Task: estimate the r2SCAN meta-GGA result for V3W4Mo4 (C2/m).
Answer: shear modulus μ 117 GPa and Young's modulus E 308 GPa

Q: What does r2SCAN meta-GGA give for Cu$_{7}$Ag$_{3}$ (P4/mmm)?
A: The net spin moment is 0.00 μ_B/atom.

Q: What does r2SCAN+U give for BaCo$_{2}$(PO$_{4}$)$_{2}$ (P$\bar{3}$)?
A: The shear modulus μ is 21 GPa and the Young's modulus E is 58 GPa.

Task: estimate the r2SCAN meta-GGA result for Zr$_{7}$N$_{8}$ (Fm$\bar{3}$m).
Answer: density 6.57 g/cm^3, crystal binding energy relative to isolated atoms 7.08 eV/atom and DOS at the Fermi level 0.193 per eV per atom

Q: What does DD-RSH-CAM with spin-orbit coupling give for NaYTe2 (R-3m)?
A: The theoretical band-gap energy is 1.87 eV.

Task: estimate the derived from HSE06, and from the study of a defect (r2SCAN, against HSE06's band edges, with one trapped carrier's self-interaction removed) result for Tm-site Ca in Tm$_{2}$S$_{3}$ (P2$_{1}$/m) (remark: 4f levels left out).
Answer: impurity acceptor level depth, measured from the closest band edge 0.21 eV

Q: What does r2SCAN+rVV10 give for the (001) Mg$_{4}$Hg$_{11}$CrS$_{16}$ surface (I$\bar{4}$2m)?
A: The γ$_{surf}$ is 0.50 J m⁻².

Q: What does r2SCANh give for AgHg$_{2}$InTe$_{4}$ (I$\bar{4}$2m)?
A: The net spin moment is 0.00 μ_B/atom.